1. theta-tantalum nitride: MACE-MPA-0 (machine-learned potential) energy relative to the P$\bar{6}$2m phase -62.33 meV per atom